Compound & Symmetry & System & Functional & Remark & Result \\
\hline
gaseous RuMe(CO)2⁻ & - & singlet, anion of: dicarbonyl(methyl)ruthenium & ωB97X-D3(BJ) & - & shortest Ru–C bond length (central atom to ligand) 1.766 Å; max. central atom-ligand distance d(Ru-C) 2.162 Å; smallest ∠(C–Ru–C) 85 deg; maximum bond angle θ(C-Ru-C) 162 deg \\
gas-phase dissociative electron attachment e⁻ + CH2tBu → tBu⁻ + CH2 & - & parent molecule: neopentyl radical & PBE0-D3(BJ)//ωB97X-D3(BJ) & not checked against measurements & 0 K thermochemical threshold energy 4.15 eV \\
amorphous indium-zinc oxide (1:3 In:Zn) & - & O atom (bonded to 1 In and 3 Zn; 3.89 Å from the defect) at an O vacancy holding one H (charge +1; as H on metal; the missing O was bonded to 1 In and 3 Zn; nearest metals Zn at 1.7 Å, In at 2.1 Å, Zn at 2.2 Å, Zn at 2.5 Å and Zn at 3.1 Å) & r2SCAN & such values missed their lab check; a learned potential made the glass & electric quadrupole coupling constant C_Q of the O-17 nucleus 2.59 MHz; η (EFG) 0.28 \\
silicon carbide & P6$_3$mc, no. 186 & shear displacement of 1/3[2-1-10] across the (0001) slip plane, 4H polytype, in the shuffle set, under 2% compressive biaxial strain in the plane & r2SCAN & - & slip vector magnitude 3.016 Å \\
Ru & P63/mmc & In on Ru's site at the top of the slip by 1/3[1-100] on (0001) & r2SCAN & - & Bader charge of In at the site nearest the fault plane 0.55 e; d$_{NN}$(In), site closest to fault plane 2.695 Å; Bader charge of In far from the fault 0.58 e; In nearest-neighbour distance far from the fault plane 2.726 Å; relaxation volume far from the fault 5.6 Å3 \\
amorphous HfO$_2$ with 6.7 OH groups/nm² & - & F atom (bonded to C; one of 5 alike) of intact adsorbed hexafluoroacetylacetone (enol), coverage 0.84 per nm² & r²SCAN on r²SCAN+rVV10 geometries & one small patch, and a learned potential made the glass; at best metastable, as a reacted form is lower; a bond of the surface opens & F Bader charge (ground state) -0.67 e; F Bader charge (core-hole state, incl. hole charge) 0.06 e; increase in the adsorbate's Bader electron population with the core hole (an overestimate of the charge transfer) 0.12; spread of the F 1s initial-state shifts across like atoms (highest minus lowest) 0.55 eV \\
aqueous cleavage of the Ge-Ge bond of GeH2(GeH3)-GeH3 (a cluster model of germanium) by HF with H3O⁺ & - & 3 further explicit waters, etchant at 1 mol/L, its parts already together, an alternative to the lowest path found, dissociative path & PBE0-D3(BJ)/SMD//B3LYP-D4 & this method missed its lab check; rough, as a constrained structure stands in for a saddle; ωB97M-V's barriers for Ge and SiGe are far above those from measured etch rates & Δ‡G at 25 °C (greatest increase from the reactants or any preceding local minimum) 177.6 kJ mol⁻¹ \\
clean (110)-oriented RuAl surface & - & Si atom (in SiH; bonded to H, and to 2 Ru of the surface) of reacted SiH2I2 (split into SiH (on Ru), H (on Ru), I (on Ru) and I (on Al and Ru)), coverage 1.00 per nm² & PBEsol ΔSCF on r²SCAN+rVV10 geometries & its lab check passed, but had no case like this; other products may be lower & binding energy E$_b$ of the silicon 2p3/2 level with respect to the Fermi energy after calibration to one experimental line 99.45 eV \\
C & Fd-3m & substitutional Mn dopant, Δμi = 0 for all elements, relative to the elemental phases & r²SCAN with HSE06 band edges & not converged with the cell's size; not checked against measurements & formation energy with the Fermi level at midgap 7.05 eV; equilibrium charge state for a mid-gap Fermi level 0.00 e \\
clean (100)-oriented TiN surface & - & N atom (bonded to N and 2 Ti of the surface) of reacted NF3 (split into N (on N and Ti) and 3 × F (on Ti)), coverage 0.86 per nm² & PBEsol ΔSCF on r²SCAN+rVV10 geometries & not checked against measurements; other products may be lower & N 1s CLS relative to N coordinated to 3 F in an isolated NF$_3$ molecule, with the pre-adsorption surface work function added -14.03 eV \\
amorphous InGaZnO$_4$ quenched at 270 K/ps & - & Zn atom (bonded to 4 O; 2.76 Å from the defect) at interstitial H (charge -1; as a hydroxyl; nearest metals Zn at 2.5 Å, In at 2.5 Å, In at 2.7 Å, Zn at 2.7 Å and Zn at 2.8 Å) & r2SCAN & such values missed their lab check; a learned potential made the glass; the structure isn't a minimum in HSE06; it may ionize in a larger cell; metals trap two of the electrons, and in HSE06 such forms are almost never as stable as charge +1; includes a lasting rearrangement of the glass & zinc-67 quadrupolar coupling C_Q 23.7 MHz; η (EFG) 0.69 \\
shorted SrVO$_3$(001)/BaTiO$_3$(001)/SrVO$_3$(001) MFM stack (tetragonal P4mm ferroelectric, SrO electrode termination) & - & 17 cation planes thick, ending in TiO2, cubic perovskite SrVO3 strained to fit the film, abrupt single-domain model, at the interface that the polarization points toward & r²SCAN+rVV10 & not checked against measurements & number of contacts from film Ti to electrode O, normalized by interface area 6.4 per nm²; min. contact length (film Ti to electrode O) 1.86 Å; average Ti(film)–O(electrode) contact distance 1.86 Å; number of contacts from film O to electrode Sr, normalized by interface area 25.4 per nm²; min. contact length (film O to electrode Sr) 2.78 Å; average O(film)–Sr(electrode) contact distance 2.78 Å \\